Calculated properties

Within r²SCAN on HSE06 geometries, a magnesium–lithium defect pair (Mg_Al–Li_Al) in AlN (charge -1, spin 1, about Cs symmetry, nucleus: N with 3 Al at 1.90 to 1.91 Å and 1 Li at 2.23 Å, 3.48 Å from the atom with the most spin) is found to have a quadrupole coupling eQVzz/h of ¹⁴N of 5.11 MHz and a net spin on the atom (in its Voronoi cell) of 0.703 electrons. Within r²SCAN on HSE06 geometries, an iridium interstitial in β-Si3N4 (space group P63/m) (charge +2, spin 1/2, about Ci symmetry, nucleus: N with 3 Si at 1.75 to 1.76 Å and 1 Ir at 2.53 Å, 2.53 Å from the atom with the most spin, mean of 2 alike) is found to have a quadrupole coupling eQVzz/h of ¹⁴N of -1.17 MHz and a net spin on the atom (in its Voronoi cell) of 0.125 electrons. Within r²SCAN on HSE06 geometries, a fluorine–aluminum defect pair (F_N–Al_Ga) in GaN (charge +1, spin 1/2, about Cs symmetry, nucleus: N with 4 Ga at 1.94 Å, 1.94 Å from the atom with the most spin) (remark: this charge is never the stable one) is found to have a quadrupole coupling eQVzz/h of ¹⁴N of -0.12 MHz and a net spin on the atom (in its Voronoi cell) of 0.081 electrons. Within r²SCAN on HSE06 geometries, Be on B's site next to C on B's site in h-BN (space group P63/mmc) (at the measured lattice, charge -1, spin 1/2, about Cs symmetry, nucleus: N with 1 C at 1.42 Å and 2 B at 1.44 to 1.48 Å, 1.42 Å from the atom with the most spin) is found to have a quadrupole coupling eQVzz/h of ¹⁴N of 2.35 MHz and a net spin on the atom (in its Voronoi cell) of 0.009 electrons.